Q: What does r2SCAN+rVV10 with HSE06 band edges give for an interstitial Li atom in beta-O5V2 (P21/m, monoclinic) (chemical potential limit: equilibrium with host decomposition phases) (remark: further charges may be stable)?
A: The defect formation energy with E_F halfway between the VBM and CBM is -0.61 eV.